Computed values

hydroxylated monoclinic HfO$_2$(001) surface (7.6 bridging OH/nm²), N atom (in C8H25N4Sn; bonded to 2 C and Sn, and to Hf of the surface) of reacted Sn(NMe2)4 (turned into C8H25N4Sn (with H from the slab, on Hf and O)), coverage 0.95 per nm² / r²SCAN on r²SCAN+rVV10 geometries (remark: other products may be lower) / Bader effective charge of nitrogen in the ground state -1.25 e / Bader charge of N with the core hole (hole charge included) -1.20 e / change in adsorbate Bader electron population from the ground state to the core-hole state (overestimates electron transfer) 0.21
Si on C's site near the interface of Al2O3 on 4H-SiC(0001), 0.5 Å into the 4H-SiC from interface 2, the C face, (000-1), of 4H-SiC against Al2O3, at a site bonded to 1 O + 3 Si, Fermi level at the VBM of 4H-SiC, against Si and graphite / HSE06 (remark: one site in one model; not checked against measurements) / E$_f$ (q = +2) 0.21 eV / E$_f$ (q = 0) 0.92 eV
Ti2AlC in P63/mmc, interstitial N, most stable site, N next to 3 Al and 2 Ti / r²SCAN (remark: rough, from a coarse k-mesh) / defect relaxation volume -0.3 Å^3
pristine MgO(100), W atom (bonded to 4 N, and to O of the surface) of intact adsorbed W(NtBu)2(NMe2)2, coverage 0.57 per nm² / r²SCAN ΔSCF on r²SCAN+rVV10 geometries (remark: not checked against measurements; less sure for a transition metal in a compound) / core-level W 4f7/2 binding-energy shift (relative to W bonded to 4 N in gaseous W(NtBu)2(NMe2)2) -0.21 eV / initial-state part of the W 4f7/2 shift (relative to W bonded to 4 N in gaseous W(NtBu)2(NMe2)2) 0.62 eV / final-state (screening) part of the W 4f7/2 shift (relative to W bonded to 4 N in gaseous W(NtBu)2(NMe2)2) -0.83 eV
bare (111)-oriented rhodium surface, intact adsorbed MoCl5, coverage 1.01 per nm² / r²SCAN on r²SCAN+rVV10 geometries (remark: includes a rearrangement of the slab) / work function Φ of the adsorbate/substrate system 5.72 eV
elementary step CH$_3$N(CH$_2$)CHCH(O)N(CH$_3$)CH$_3$* + * → CH$_3$N(CH)CHCH(O)N(CH$_3$)CH$_3$* + H* on Co(0001) / RPBE//rev-vdW-DF2 / energy barrier for the surface reaction from the adsorbed initial state 0.45 eV
amorphous SiO$_2$ slab with an areal density of 4.1 OH per nm², etch step (*O)2SiF(OH) + HF(g) + NH3(g) → (*O)2SiF2 + H2O(g) + NH3(g) (HF replacing OH, with NH3 as the proton's relay), at a site where one Si atom starts bonded to F at 1.59, O at 1.59, O at 1.61, O at 1.63 Å, 1.45 nm² cell / ωB97M-V//r²SCAN+rVV10 with a CCSD(T) cluster correction (remark: not checked against measurements; a proton is already shared or passed in the adsorbed state; one patch of a glass that a learned potential made; one site of one small amorphous model; the reference surface relaxed to a lower form; the surface is metastable, as it has a lower form) / E$_{coads}$ of both molecules before reaction (negative if bound) -1.38 eV
the gas-phase protolysis ScCp2Cl + HCOOH → Sc(HCOO)CpCl + CpH / transition-state theory with Eckart tunneling on PBE0-D3(BJ)//ωB97X-D3(BJ) (remark: the same calculation in ωB97M-V missed its lab check on rates; overstated, as the saddle lies below the reactants) / base-10 logarithm of the limiting high-pressure rate constant k$_∞$ in cm³ molecule⁻¹ s⁻¹ at 100 °C -13.2 / base-10 logarithm of the limiting high-pressure rate constant k$_∞$ in cm³ molecule⁻¹ s⁻¹ at 200 °C -13.7 / base-10 logarithm of the limiting high-pressure rate constant k$_∞$ in cm³ molecule⁻¹ s⁻¹ at 300 °C -14.0 / base-10 logarithm of the limiting high-pressure rate constant k$_∞$ in cm³ molecule⁻¹ s⁻¹ at 400 °C -14.1
hydroxylated wurtzite ZnO(0001), with 5.6 bridging OH per nm², surface Zn atom (bonded to 3 O, and to N of the adsorbate; 1.2 Å below the adsorbate-free surface's top heavy atom) beside intact adsorbed SiMe3(NMe2), coverage 0.92 per nm² / r²SCAN ΔSCF on r²SCAN+rVV10 geometries (remark: its lab check passed, but had no case like this; the slab has an unscreened polarization field; a bond of the surface opens) / final-state (screening) contribution to the Zn 2p3/2 binding energy shift from the substrate line 0.05 eV
amorphous InZnO_x (In/Zn = 2/1), O atom (bonded to 3 In at 2.10 to 2.15 Å), defect-free, quenched sample 5 / LAK on r²SCAN geometries (remark: such values missed their lab check; a learned potential made the glass) / NQCC C_Q for ¹⁷O 2.98 MHz
HfZrO$_4$ (HZO) in Pc, no. 7, hydrogen–aluminum defect pair ($\mathrm{H_{i}}$–$\mathrm{Al_{Zr}}$), polar orthorhombic phase, Hf and Zr in alternate (001) planes, charge -1, spin 1/2, about C1 symmetry, nucleus: Hf with 7 O at 2.05 to 2.27 Å, 3.28 Å from the atom with the most spin / r²SCAN on HSE06 geometries (remark: hardly checked against measurements for such a metal; this charge is never the stable one; the isotropic part lacks core polarization) / ¹⁷⁷Hf isotropic hyperfine parameter a$_{iso}$ -14.9 MHz / dipolar ¹⁷⁷Hf hyperfine coupling constant T (A∥ = a$_{iso}$ + 2T) 3.50 MHz
(111) facet of CaF$_2$, ligand transfer F* + AlCl(CH3)2 → CH3* + AlFCl(CH3), which hands CH3 to a top Ca atom (originally bonded to 7 F), 1.52 nm² cell / rev-vdW-DF2//r²SCAN+rVV10 (remark: not checked against measurements) / reactant adsorption energy before reaction (negative means binding) -1.50 eV / ΔE$_{rxn}$ (separated reactants → separated products) 1.21 eV